At the r2SCAN+rVV10 level, the reaction SiHCl(g) → SiHCl* (addition to dangling bonds; the Si atom bridges the two sites) at two neighbouring atoms of a step's edge (bare C and bare C) on otherwise H-covered 4H-SiC(0001) with bilayer steps (2.62 nm² cell) (remark: not checked against measurements; one of the step's bonds has already formed) shows an E_ads before reaction (negative = bound) of -3.32 eV.
According to HSE06-D3(BJ)//r2SCAN+rVV10, the reaction O-TaCl4* + Si2H6 → O-TaHCl3* + SiH2(SiH3)Cl (ligand swap with a co-reactant; following O-H* + TaCl5 → O-TaCl4* + HCl; the grafted Ta is bonded to one O and one OH of the surface) on α-cristobalite SiO₂(101) with 4.9 Q3 silanols (single Si-OH) per nm² (1.63 nm² surface cell) (remark: not checked against measurements) has an E_ads before reaction (negative = bound) of -0.61 eV, a reaction energy after desorption of the gaseous product, relative to the separated reactants of 0.51 eV, an E_rxn at the most stable site found (separated products vs. separated reactants) of 0.41 eV, an energy change from separated reactants to products still adsorbed on the surface of 0.02 eV and an energy required to desorb the gaseous product of 0.49 eV.
According to ωB97M-V//r2SCAN+rVV10, the reaction O-H* + SiPh(OMe)3 → O-SiPh(OMe)2* + MeOH (first ligand exchange) on hydroxylated monoclinic-phase HfO₂ (1̄11), OH site density 2.3 per nm² terminal plus 2.3 per nm² bridging (1.31 nm² surface cell) (remark: not checked against measurements) has an E_ads before reaction (negative = bound) of -2.52 eV, a reaction energy after desorption of the gaseous product, relative to the separated reactants of -2.18 eV, an energy change from separated reactants to products still adsorbed on the surface of -3.39 eV and an energy required to desorb the gaseous product of 1.21 eV.
According to r2SCAN+rVV10, the etch step F2(g) → F (on a further Si) + F (on a further Si and a further Si), with the surface's Si-Si parted (the first reaction of F2 near the Si-Si back bond of (*Si)SiF3; once the site has reacted with 2 F2) on (2×1)-reconstructed Si(100) carrying one F on every dimer atom (1.18 nm² surface cell) (remark: not checked against measurements) has an E_ads before reaction (negative = bound) of -0.15 eV and a reaction energy with the separated reactants as the zero of energy of -5.87 eV.
According to r2SCAN+rVV10, the ligand transfer F* + SiCl2(CH3)2 → Cl* + SiFCl(CH3)2, which hands Cl to the added Hf atom (originally bonded to 6 F) on HfF₄ (100) with one HfF₄ unit added (1.52 nm² surface cell) (remark: not checked against measurements) has an E_ads before reaction (negative = bound) of -0.70 eV, a ΔE_r from isolated reactants to desorbed products of -0.21 eV, a reaction energy with products still adsorbed, relative to the separated reactants of -1.04 eV and an E_des(product) of 0.83 eV.
According to HSE06-D3(BJ)//r2SCAN+rVV10, the etch step CH2F2(g) → CH2F (on 1 O and 1 Ti) + F (on 1 Ti) (CH2F2 breaking its C-F bond) on bare anatase TiO2(101) (1.16 nm² cell) (remark: not checked against measurements) has an adsorption energy E_ads before reaction (negative = exothermic) of -0.51 eV and a product energy minus the sum of the isolated reactant energies of -1.22 eV.
According to RPBE//r2SCAN+rVV10, the etch step (*GeH)(*Si)2Si(OH) + H2O(g) → (*Si)2Si(OH)2 + *GeH2 (H2O breaking the Si-Ge dimer bond) on Si₀.₅Ge₀.₅(100)-(2×1):H (one H per dimer atom) (Si site with initial bond lengths Si–O 1.66 Å, Si–Si 2.35 and 2.36 Å, Si–Ge 2.47 Å, cleavage of the 2.47 Å bond, 1.22 nm² surface cell) (remark: not checked against measurements; one random arrangement of the alloy) has an adsorption energy E_ads before reaction (negative = exothermic) of -0.15 eV and a product energy minus the sum of the isolated reactant energies of -0.35 eV.
According to rev-vdW-DF2//r2SCAN+rVV10, the reaction Si3H8(g) + H* → Si2H5* + SiH4(g) (exchange with a surface group; the molecule's Si atom gives one of its own H atoms to the leaving group, and takes the surface's) at a surface Ge atom on H-passivated Ge(111) (1.25 nm² surface cell) (remark: not checked against measurements) has an E_ads before reaction (negative = bound) of -0.30 eV, a reaction energy after desorption of the gaseous product, relative to the separated reactants of -0.52 eV, an energy change from separated reactants to products still adsorbed on the surface of -0.69 eV and an energy required to desorb the gaseous product of 0.18 eV.
At the rev-vdW-DF2//r2SCAN+rVV10 level, the etch step HCl(g) → Cl (on 1 Al) + H (on 1 O) (HCl splitting its H-Cl bond, starting over Al and O) on clean a-Al₂O₃ surface (1.11 nm² surface cell) (remark: not checked against measurements; one patch of a glass that a learned potential made) shows an adsorption energy E_ads before reaction (negative = exothermic) of -0.55 eV and a product energy minus the sum of the isolated reactant energies of -2.20 eV.
According to RPBE//r2SCAN+rVV10, the etch step HF(g) → F (on 1 Ru) + H (on 1 O) (HF splitting its H-F bond, starting over Ru and O) on Ru(0001), with a quarter layer of O in hcp hollows (2×2) (1.01 nm² surface cell) (remark: not checked against measurements) has an E_ads before reaction (negative = bound) of -0.03 eV and a reaction energy with the separated reactants as the zero of energy of 0.09 eV.
According to rev-vdW-DF2//r2SCAN+rVV10, the reaction O-Ti(NMe2)3* + H2O → O-Ti(NMe2)2(OH)* + HNMe2 (co-reactant's ligand exchange; following O-H* + Ti(NMe2)4 → O-Ti(NMe2)3* + HNMe2; the grafted Ti is bonded to two O of the surface) on amorphous InGaZnO₄ surface with an OH density of 6.9 nm⁻² (1.16 nm² surface cell) (remark: not checked against measurements; one patch of a glass that a learned potential made) has an E_ads before reaction (negative = bound) of -0.92 eV, a reaction energy after desorption of the gaseous product, relative to the separated reactants of -0.05 eV, an E_rxn at the most stable site found (separated products vs. separated reactants) of -0.59 eV, an energy change from separated reactants to products still adsorbed on the surface of -0.48 eV and an energy required to desorb the gaseous product of 0.43 eV.
At the r2SCAN+rVV10 level, the etch step HBr(g) → Br (on 1 Zn) + H (on 1 S) (HBr splitting its H-Br bond, starting over Zn and S) on bare zinc-blende ZnS(110) (1.22 nm² cell) (remark: not checked against measurements) shows an E_ads before reaction (negative = bound) of -0.43 eV and a reaction energy with the separated reactants as the zero of energy of -0.67 eV.
At the ωB97M-V//r2SCAN+rVV10 level, the etch step *GaCl2 + HF(g) → *GaCl2-F + H (on 1 N) (HF splitting its H-F bond) on GaN(0001), with three Cl for every four top Ga atoms (1.05 nm² surface cell) (remark: not checked against measurements; the polar slab has an unscreened field) shows an E_ads before reaction (negative = bound) of -0.43 eV.
According to RPBE//r2SCAN+rVV10, the ligand transfer F* + HI → I* + HF, which hands I to a top In atom (originally bonded to 3 O and 3 F) on fluorinated (111) facet of bixbyite In₂O₃ carrying 3.4 F per square nanometre (1.78 nm² surface cell) (remark: not checked against measurements) has an E_ads before reaction (negative = bound) of 0.15 eV, a ΔE_r from isolated reactants to desorbed products of -0.32 eV, a reaction energy with products still adsorbed, relative to the separated reactants of -0.85 eV and an E_des(product) of 0.52 eV.
At the r2SCAN+rVV10 level, the ligand transfer F* + SiHCl(CH3)2 → Cl* + SiHF(CH3)2, which hands Cl to a top Al atom (originally bonded to 5 F) on AlF₃ (amorphous) (1.39 nm² surface cell) (remark: not checked against measurements; one site of one small amorphous model) shows an E_ads before reaction (negative = bound) of -1.16 eV, a ΔE_r from isolated reactants to desorbed products of -0.07 eV, a reaction energy with products still adsorbed, relative to the separated reactants of -0.52 eV and an E_des(product) of 0.46 eV.
At the HSE06-D3(BJ)//r2SCAN+rVV10 level, the reaction PH3(g) → PH2* + H* (dissociative adsorption) at the two atoms of one dimer (bare Ge and bare Ge) on clean, fully strained Ge₀.₈₇₅Sn₀.₁₂₅(001)-2×1, lattice-matched in plane to Ge (strain −1.9%) (2.56 nm² surface cell) (remark: not checked against measurements; one random arrangement of the alloy) shows an E_ads before reaction (negative = bound) of -1.11 eV and a reaction energy with the separated reactants as the zero of energy, to the product of -1.56 eV.
At the ωB97M-V//r2SCAN+rVV10 level, the reaction HfCl4 → HfCl3* + Cl* (dissociative adsorption) on unpassivated β-Ga₂O₃(010) (1.37 nm² surface cell) (remark: not checked against measurements) shows an E_ads before reaction (negative = bound) of -4.02 eV, a reaction energy with the separated reactants as the zero of energy, to the product of -4.20 eV and a reaction energy at the most stable site found, from separated reactants to product of -4.64 eV.
According to RPBE//r2SCAN+rVV10, the reaction PH3(g) → PH2* + H* (dissociative adsorption) at the two atoms of one dimer (bare Si and bare Si) on clean Si(001)-2×1 with one As atom at the nearest top-layer site of the same type, not bonded to the site (2.36 nm² surface cell) (remark: not checked against measurements; the adsorbed state is at another site) has an E_ads before reaction (negative = bound) of -0.73 eV.
According to rev-vdW-DF2//r2SCAN+rVV10, the etch step (*N)SiF3 + HCOOH(g) → *NH + SiF3(OCHO)(g) (HCOOH breaking the last Si-N back bond; once the site has reacted with 2 HF) on β-Si3N4(0001) with 6.0 NH2 and 6.0 NH per nm² (1.50 nm² cell) (remark: not checked against measurements) has an E_ads before reaction (negative = bound) of -0.66 eV, a ΔE_r from isolated reactants to desorbed products of -0.11 eV, a reaction energy with products still adsorbed, relative to the separated reactants of -0.64 eV and an E_des(product) of 0.53 eV.
At the HSE06-D3(BJ)//r2SCAN+rVV10 level, the reaction SiH4(g) + H* → SiH3* + H2(g) (exchange with a surface group; the molecule's H atom bonds to the surface group's H atom, and the rest of the molecule stays on the surface) at a surface N adatom on H-covered 2×2 AlN(0001) with adsorbed N adatoms (1.00 nm² surface cell) (remark: not checked against measurements) shows an E_ads before reaction (negative = bound) of -0.35 eV.
According to rev-vdW-DF2//r2SCAN+rVV10, the etch step *Zr + *OH + HI(g) → *Zr-I + H2O(g) (HI turning OH into H2O) on hydroxylated monoclinic ZrO₂ (1̄11) slab, 4.5 bridging OH per nm² (1.33 nm² surface cell) (remark: not checked against measurements) has an E_ads before reaction (negative = bound) of -0.41 eV, a ΔE_r from isolated reactants to desorbed products of -0.65 eV, a reaction energy with products still adsorbed, relative to the separated reactants of -1.43 eV and an E_des(product) of 0.78 eV.
According to r2SCAN+rVV10, the ligand transfer F* + SiCl4 → Cl* + SiFCl3, which hands Cl to a top Y atom (originally bonded to 8 F) on YF₃(010) (1.66 nm² surface cell) (remark: not checked against measurements) has an E_ads before reaction (negative = bound) of -0.54 eV, a ΔE_r from isolated reactants to desorbed products of -0.42 eV, a reaction energy with products still adsorbed, relative to the separated reactants of -0.99 eV and an E_des(product) of 0.56 eV.
At the rev-vdW-DF2//r2SCAN+rVV10 level, the reaction GeH4(g) → GeH3* + H* (dissociative adsorption) at the two atoms of one dimer (bare Si and bare Si) on clean, fully strained Si₀.₇₅Ge₀.₂₅(001)-2×1, lattice-matched in plane to Si (strain −1.0%) (2.36 nm² surface cell) (remark: not checked against measurements; one random arrangement of the alloy) shows an E_ads before reaction (negative = bound) of -0.35 eV and a reaction energy with the separated reactants as the zero of energy, to the product of -2.10 eV.
According to rev-vdW-DF2//r2SCAN+rVV10, the reaction SiH4 → SiH3* + H* (dissociative adsorption) on TiN(100) clean surface (1.16 nm² surface cell) (remark: not checked against measurements; its electronic state is in doubt) has an E_ads before reaction (negative = bound) of -0.36 eV and a reaction energy with the separated reactants as the zero of energy, to the product of -0.01 eV.
According to HSE06-D3(BJ)//r2SCAN+rVV10, the reaction H(g) + CH3* → CH2* + H2(g) (abstraction by a radical) at a surface C atom on otherwise H-covered diamond(001)-2×1 (a neighbouring C bears H, 1.01 nm² cell) (remark: not checked against measurements) has an E_ads before reaction (negative = bound) of 0.00 eV, a reaction energy after desorption of the gaseous product, relative to the separated reactants of -0.13 eV, an energy change from separated reactants to products still adsorbed on the surface of -0.19 eV and an energy required to desorb the gaseous product of 0.06 eV.